We ran ωB97M-V//ωB97X-D3(BJ) on the gas-phase O-loss channel [WO2Cl2]⁺ → [WOCl2]⁺ + O (remark: not checked against measurements) and found that its dissociation energy at 0 K is 4.16 eV.
We ran PBE0-D3(BJ)//ωB97X-D3(BJ) on the gas-phase dissociative electron attachment e⁻ + ZrF4(CO) → ZrF4⁻ + CO (remark: not checked against measurements) and found that its thermochemical threshold energy at 0 K is -0.28 eV.
When an O atom (bonded to 4 In; 3.43 Å from the defect) at an O vacancy (charge 0; the missing O was bonded to 3 In; nearest metals In at 1.8 Å, In at 1.8 Å, In at 2.5 Å, In at 3.4 Å and In at 3.7 Å) in amorphous In2O3 is calculated with LAK on r2SCAN geometries (remark: such values missed their lab check; a learned potential made the glass), the quadrupole coupling C_Q of ¹⁷O is -2.71 MHz.
We ran r2SCAN on a Mo-on-Al substitution in sapphire (Al2O3) (q = +3) and found that its distance from Mo to O (the 3 nearest O) is 1.83 Å, its stretching force constant between Mo and O (the 3 nearest O) is 20.6 eV/Å², its distance from Mo to O (the 4th to 6th nearest O) is 1.98 Å and its stretching force constant between Mo and O (the 4th to 6th nearest O) is 7.9 eV/Å².